Simulation summary

Crystal, System, Method, Remark, Result
polar orthorhombic Hf0.5Zr0.5O2 (space group Pca2_1) with 3.12% of the cations replaced by La and 3.12% by Ta, "stress-free, one quasi-random Hf15Zr15LaTaO64 cell, uniform polarization reversal with oxygen crossing the cation planes, through Pbcm", DFT-r2SCAN, not checked against measurements, "ferroelectric switching barrier 155.7 meV per formula unit; ΔE between final and initial polarization states, E_final − E_initial, with dopants kept on their original sites 1.1 meV per formula unit; switched charge density along c divided by two (Ps) 68.9 μC/cm²"
w-Al0.75Sc0.25N with 12.5% Si and 4.17% compensating vacancies on the cation sublattice, "stress-free, one quasi-random Al28Sc12Si6N48 cell, uniform polarization reversal through the layered hexagonal structure", r2SCAN+rVV10, not checked against measurements, "ferroelectric switching barrier 180.9 meV per formula unit; ΔE between final and initial polarization states, E_final − E_initial, with dopants kept on their original sites 24.2 meV per formula unit; switched charge density along c divided by two (Ps) 114.8 μC/cm²"
polar orthorhombic HfO2 (space group Pca2_1) with 6.25% of the cations replaced by Ca and 6.25% by Mo, "stress-free, one quasi-random Hf28Ca2Mo2O64 cell, uniform polarization reversal with the polar and spacer layers swapping roles", DFT-PBEsol, not checked against measurements; another path to the same state is lower, ferroelectric switching barrier 61.4 meV per formula unit
gadolinium- and cerium-doped Pca2_1 Hf0.5Zr0.5O2 with the two dopants on 6.25% and 3.12% of the cation sites respectively and 1.56% of the O sites vacant for charge compensation, "stress-free, one quasi-random Zr15Hf14Gd2CeO63 cell, uniform polarization reversal with oxygen crossing the cation planes, through Pbcm", DFT (LDA), not checked against measurements, "ferroelectric switching barrier 142.6 meV per formula unit; ΔE between final and initial polarization states, E_final − E_initial, with dopants kept on their original sites 18.4 meV per formula unit; switched charge density along c divided by two (Ps) 68.0 μC/cm²"
Ce-alloyed polar Pca2₁ Hf0.5Zr0.5O2 with Ce on 6.25% of cation sites, "(001) film at -3% biaxial strain, one quasi-random Hf15Zr15Ce2O64 cell, uniform polarization reversal with the polar and spacer layers swapping roles", DFT-PBEsol, not checked against measurements, "ferroelectric switching barrier 45.8 meV per formula unit; ΔE between final and initial polarization states, E_final − E_initial, with dopants kept on their original sites -0.6 meV per formula unit; switched charge density along c divided by two (Ps) 60.3 μC/cm²"
polar o-HfO2 with 3.12% of the cations replaced by Ca and 1.56% of the O sites left vacant as compensation, "(001) film at -1% biaxial strain, one quasi-random Hf31CaO63 cell, uniform polarization reversal with oxygen crossing the cation planes, through Pbcm", r2SCAN+rVV10, not checked against measurements, "ferroelectric switching barrier 161.6 meV per formula unit; ΔE between final and initial polarization states, E_final − E_initial, with dopants kept on their original sites -0.1 meV per formula unit; switched charge density along c divided by two (Ps) 66.0 μC/cm²"
"Al- and F-doped o-HfO2 (Pca2₁), Al on 6.25% of cation sites and F on 3.12% of anion sites", "stress-free, one quasi-random Hf30Al2O62F2 cell, lowest unconstrained path found for polarization reversal in 32 formula units", DFT-PBEsol, not checked against measurements, ferroelectric switching barrier 60.4 meV per formula unit
polar orthorhombic (Pca21) HfO2 with Al on 6.25% of the cation sites and Nb on 6.25% of the cation sites, "stress-free, one quasi-random Hf28Al2Nb2O64 cell, uniform polarization reversal through the tetragonal structure", r2SCAN+rVV10, not checked against measurements; the tetragonal structure is distorted, "ferroelectric switching barrier 48.9 meV per formula unit; ΔE between final and initial polarization states, E_final − E_initial, with dopants kept on their original sites 3.4 meV per formula unit; switched charge density along c divided by two (Ps) 49.5 μC/cm²"
wurtzite GaN with 4.17% Zn and 4.17% Hf on the cation sublattice, "stress-free, one quasi-random Ga44Zn2Hf2N48 cell, lowest unconstrained path found for polarization reversal in 48 formula units", DFT (LDA), not checked against measurements, ferroelectric switching barrier 117.1 meV per formula unit
polar o-Hf0.5Zr0.5O2 with 3.12% of the cations replaced by Mg and 1.56% of the O sites left vacant as compensation, "(001) film at -3% biaxial strain, one quasi-random Zr16Hf15MgO63 cell, lowest unconstrained path found for polarization reversal in 32 formula units", HSE06 on r2SCAN+rVV10 geometries, not checked against measurements; the path passes a structure below both polar states, ferroelectric switching barrier 28.9 meV per formula unit
"Ti,C-codoped wurtzite Al0.67Sc0.33N with 4.17% of the cation sites occupied by Ti and 4.17% of the anion sites by C", "stress-free, one quasi-random Al30Sc16Ti2C2N46 cell, lowest unconstrained path found for polarization reversal in 48 formula units", HSE06 on r2SCAN+rVV10 geometries, not checked against measurements, ferroelectric switching barrier 66.9 meV per formula unit
polar orthorhombic Hf0.5Zr0.5O2 (space group Pca2_1) with 6.25% of the cations replaced by Ca and 12.5% by Nb, "stress-free, one quasi-random Hf13Zr13Nb4Ca2O64 cell, lowest unconstrained path found for polarization reversal in 32 formula units", HSE06 on r2SCAN+rVV10 geometries, not checked against measurements, ferroelectric switching barrier 31.1 meV per formula unit
polar orthorhombic ZrO2 (space group Pca2_1) with 6.25% of the cations replaced by Al and 6.25% by Ta, "stress-free, one quasi-random Zr28Al2Ta2O64 cell, uniform polarization reversal with oxygen crossing the cation planes, through Pbcm", HSE06 on r2SCAN+rVV10 geometries, not checked against measurements, ferroelectric switching barrier 160.4 meV per formula unit
wurtzite AlN with La on 8.33% of the cation sites, "(0001) film at -3% biaxial strain, one quasi-random Al44La4N48 cell, lowest unconstrained path found for polarization reversal in 48 formula units", r2SCAN+rVV10, not checked against measurements, ferroelectric switching barrier 58.5 meV per formula unit
w-GaN:Yb with Yb at 33.3% of cation sites, "stress-free, one quasi-random Ga32Yb16N48 cell, uniform polarization reversal through the layered hexagonal structure", HSE06 on r2SCAN+rVV10 geometries, not checked against measurements, ferroelectric switching barrier 247.9 meV per formula unit
B-substituted wurtzite AlN (16.7% of all cation sites) with substitution limited to every second c-plane cation layer, "stress-free, Al40B8N48 cell, uniform polarization reversal through the layered hexagonal structure", r2SCAN+rVV10, not checked against measurements, "ferroelectric switching barrier 316.3 meV per formula unit; ΔE between final and initial polarization states, E_final − E_initial, with dopants kept on their original sites -0.1 meV per formula unit"
w-Al0.75Sc0.25N with 18.8% Ge and 6.25% compensating vacancies on the cation sublattice, "stress-free, one quasi-random Al24Sc12Ge9N48 cell, lowest unconstrained path found for polarization reversal in 48 formula units", r2SCAN+rVV10, not checked against measurements, ferroelectric switching barrier 52.5 meV per formula unit
gadolinium- and silicon-doped Pca2_1 ZrO2 with the two dopants on 6.25% and 3.12% of the cation sites respectively and 1.56% of the O sites vacant for charge compensation, "stress-free, one quasi-random Zr29Gd2SiO63 cell, lowest unconstrained path found for polarization reversal in 32 formula units", DFT-PBEsol, not checked against measurements; its saddle is one of uniform reversal, ferroelectric switching barrier 31.2 meV per formula unit
gadolinium- and gallium-doped Pca2_1 Hf0.5Zr0.5O2 with the two dopants on 3.12% and 3.12% of the cation sites respectively and 1.56% of the O sites vacant for charge compensation, "stress-free, one quasi-random Hf15Zr15GdGaO63 cell, uniform polarization reversal through the tetragonal structure", DFT-PBEsol, not checked against measurements, "ferroelectric switching barrier 41.8 meV per formula unit; ΔE between final and initial polarization states, E_final − E_initial, with dopants kept on their original sites 19.7 meV per formula unit; switched charge density along c divided by two (Ps) 48.3 μC/cm²"
polar o-Hf0.5Zr0.5O2 with 12.5% of the cations replaced by Gd and 3.12% of the O sites left vacant as compensation, "stress-free, one quasi-random Hf14Zr14Gd4O62 cell, lowest unconstrained path found for polarization reversal in 32 formula units", HSE06 on r2SCAN+rVV10 geometries, not checked against measurements, ferroelectric switching barrier 70.1 meV per formula unit
polar o-ZrO2 with 3.12% of the cations replaced by Ba and 1.56% of the O sites left vacant as compensation, "(001) film at -1% biaxial strain, one quasi-random Zr31BaO63 cell, lowest unconstrained path found for polarization reversal in 32 formula units", HSE06 on r2SCAN+rVV10 geometries, not checked against measurements, ferroelectric switching barrier 32.9 meV per formula unit
Ti-alloyed polar Pca2₁ Hf0.5Zr0.5O2 with Ti on 6.25% of cation sites, "(001) film at 0% biaxial strain, one quasi-random Hf15Zr15Ti2O64 cell, uniform polarization reversal with oxygen crossing the cation planes, through Pbcm", r2SCAN+rVV10, not checked against measurements, "ferroelectric switching barrier 138.0 meV per formula unit; ΔE between final and initial polarization states, E_final − E_initial, with dopants kept on their original sites 0.4 meV per formula unit; switched charge density along c divided by two (Ps) 68.4 μC/cm²"
polar orthorhombic HfO2 (space group Pca2_1) with 12.5% of the cations replaced by In and 12.5% by Nb, "stress-free, one quasi-random Hf24In4Nb4O64 cell, uniform polarization reversal with oxygen crossing the cation planes, through Pbcm", DFT (LDA), not checked against measurements, "ferroelectric switching barrier 145.2 meV per formula unit; ΔE between final and initial polarization states, E_final − E_initial, with dopants kept on their original sites 2.5 meV per formula unit; switched charge density along c divided by two (Ps) 67.5 μC/cm²"
wurtzite AlN with 12.5% Mg and 12.5% Hf on the cation sublattice, "stress-free, one quasi-random Al36Mg6Hf6N48 cell, uniform polarization reversal through the layered hexagonal structure", DFT-PBEsol, not checked against measurements, "ferroelectric switching barrier 89.8 meV per formula unit; ΔE between final and initial polarization states, E_final − E_initial, with dopants kept on their original sites -6.5 meV per formula unit; switched charge density along c divided by two (Ps) 117.4 μC/cm²"